DFT results

tetragonal Al$_2$InIr$_3$ (P4/mmm), (110) slab, 6.3 Å film / GGA-PBEsol / work function 4.95 eV